First-principles data

orthorhombic F6Te; r2SCAN+rVV10; m_e* along b 1.1 m_e; effective electron mass in the a direction 1.1 m_e; electron effective mass along the c axis 1.1 m_e
Cr2La2O7Ra (space group I4/mmm, no. 139); r2SCAN+U; effective mass of conduction electrons within the a–b plane 0.74 m_e; electron effective mass along the c axis 6.5 m_e
BiDyNa2S4 (space group P2/m, no. 10); DFT-r2SCAN; m_e* along b 0.23 m_e; m_e* at 2° from a 0.47 m_e; electron m* at 2° relative to the a–b plane normal 3.1 m_e
TlScGeSe3 (space group P21/m); r2SCAN+rVV10; m_e* along b 0.30 m_e; electron m* at 2° relative to the a–b plane normal 1.6 m_e; m_e* at 2° from a 1.9 m_e
In2TiF6 (space group P-3m1); r2SCAN+U; effective mass of conduction electrons within the a–b plane 13 m_e; electron effective mass along the c axis 25 m_e
AgS3ScSr (space group P21/m, no. 11); DFT-r2SCAN; m_e* along b 0.43 m_e; m_e* at 6° from a 0.45 m_e; electron m* at 6° relative to the a–b plane normal 2.2 m_e
I6K2Tc (space group P21/c, no. 14); r2SCAN+rVV10; m_e* along b 1.1 m_e; effective electron mass in the a direction 1.3 m_e
BrClS2Ta (space group P-1, no. 2); r2SCAN+rVV10; electron effective mass at 13° from the b axis 0.81 m_e; electron effective mass at 21° from [10−1] 4.2 m_e; electron effective mass at 18° from [1−11] 4.7 m_e
FO4PbTc (space group C2/m, no. 12); r2SCAN+rVV10; electron effective mass at 12° from [10−1] 1.2 m_e; electron effective mass at 5° from [101] 3.3 m_e; m_e* along b 4.4 m_e
CdF4Na (space group P21/c, no. 14); DFT-r2SCAN; effective mass m_n* for electrons 5° away from the c axis 1.9 m_e; m_e* along b 5.1 m_e; electron effective mass at 5° from the normal to the bc plane 13 m_e
Bi2FeO6Ti (space group P21/c, no. 14); r2SCAN+U; effective mass m_n* for electrons 3° away from the c axis 0.61 m_e; m_e* along b 1.4 m_e; electron effective mass at 3° from the normal to the bc plane 1.5 m_e
C2H3O3PPb (space group R-3); r2SCAN+rVV10; effective mass of conduction electrons within the a–b plane 9.5 m_e; electron effective mass along the c axis 8.8 m_e
C10H14O5 (space group P-1, no. 2); r2SCAN+rVV10; m_e* at 12° from a 32 m_e
BiLuO4 (space group I41/a, no. 88); DFT-r2SCAN; effective mass of conduction electrons within the a–b plane 0.32 m_e; electron effective mass along the c axis 0.35 m_e
C6H16I4N2Pb (space group P21/c, no. 14); r2SCAN+rVV10; m_e* along b 0.28 m_e; electron effective mass along the c axis 0.33 m_e
α-CdO4U; DFT-r2SCAN; effective mass of conduction electrons within the a–b plane 2.5 m_e